Calculated properties

| Formula | Case | Method | Result |
|---|---|---|---|
| sapphire (Al$_2$O$_3$) | pair made of a zirconium atom occupying an aluminum lattice site and a germanium atom occupying an aluminum lattice site ($\mathrm{Zr_{Al}}$–$\mathrm{Ge_{Al}}$), defect charge -1, electron spin 1/2, point symmetry ~C3 | DFT-HSE06 | summed spin population Σρ(Al) 0.02 electrons; summed spin population Σρ(Ge) 0.41 electrons; summed spin population Σρ(O) 0.38 electrons; summed spin population Σρ(Zr) 0.19 electrons |
| 2H-AlN | pair made of a zinc atom occupying an aluminum lattice site and a sulfur atom occupying a nitrogen lattice site ($\mathrm{Zn_{Al}}$–$\mathrm{S_{N}}$), +1 charge state, S = 1/2, symmetry close to Cs | DD-PBE0 on HSE06 geometries | summed spin population Σρ(Al) 0.00 electrons; summed spin population Σρ(N) 0.90 electrons; summed spin population Σρ(S) 0.04 electrons; summed spin population Σρ(Zn) 0.05 electrons |